First-principles data

r²SCAN+D4 run on ordered PI1.5Cl5.5 (Cm, No. 8) finished: density = 2.44 g/cm³
HSE run on AgAuF6 (Ia-3, No. 206) finished: calculated band gap = 1.90 eV